Simulation summary

At the DFT (PBEsol) level, Tl₂HSBr (No. 11) (-2% uniaxial strain parallel to [100]) shows an energy relative to the unstrained cell of 0.692 meV/atom and a uniaxial stress, positive in tension of -0.404 GPa.

According to DFT (PBEsol), lutetium rhodium antimonide (Lu₂Rh₂Sb) (No. 71) has a density of states within about 0.2 eV of the Fermi level of 0.430 states/eV per atom, a shear modulus (Hill average) of 39.65 GPa, a Young's modulus (Hill average) of 107.9 GPa, a Drude plasma energy (mean over directions) of 3.859 eV, a resistivity times mean free path, ρλ (mean over directions) of 18.33 10⁻¹⁶ Ω m² and a Poisson's ratio (Hill average) of 0.360.

At the r2SCAN meta-GGA level, PtAu3Al8 (Pm-3m) shows a formation energy of -0.61 eV per atom.

At the r2SCAN meta-GGA level, NiCu3 (I4/mmm) shows a resistivity from phonons at 300 K (in the basal plane) of 2.519 μΩ cm, a resistivity from phonons at 300 K (along c) of 2.065 μΩ cm, an electron-phonon coupling constant λ of 0.084 and an electrons' mean free path at 300 K of 36.36 nm. Experimentally, Cu0.75Ni0.25 (alloy, Fm-3m) has a resistivity of 30.6 μΩ cm (polycrystal, 293 K, annealed, nominal composition).